DFT results

According to r2SCAN, Zr3TiN (Pm-3m) has a number of 4d electrons per zirconium atom in filled states of 2.9, a zirconium 4d band centre (filled states only, Fermi level at zero) of -1.74 eV, a number of 3d electrons per titanium atom in filled states of 2.7, a titanium 3d band centre (filled states only, Fermi level at zero) of -0.91 eV, a number of 2p electrons per nitrogen atom in filled states of 4.1 and a nitrogen 2p band centre (filled states only, Fermi level at zero) of -4.64 eV. According to r2SCAN, CaSnO3 (C2/c) has a number of 5s electrons per tin atom in filled states of 0.6, a centroid of the occupied Sn 5s PDOS (E_VBM = 0) of -6.36 eV, a number of 5p electrons per tin atom in filled states of 0.9, a centroid of the occupied Sn 5p PDOS (E_VBM = 0) of -3.52 eV, a number of 2p electrons per oxygen atom in filled states of 5.2 and a centroid of the occupied O 2p PDOS (E_VBM = 0) of -1.65 eV.